hexagonal ReSSe (No. 187) was studied in LDA, where its volume equals 17.6 Å3/atom.